Simulation summary

high-temperature clinoenstatite (magnesium metasilicate), ion: Li, by: interstitial, directions: 1 by a learned potential (on structures that it relaxed and DFT didn't) → migration barrier for interstitial Li along the easiest path, by a learned potential 0.77 eV